{"compound": "monoclinic LaLuTaAsO8", "space_group": "#8", "method": "MACE-MPA-0 (machine-learned potential)", "remark": "doubtful: the cell and its end members may not have kept one structure", "mixing enthalpy with respect to Cm La2TaAsO8 and Cm Lu2TaAsO8 [meV per atom]": 10.36}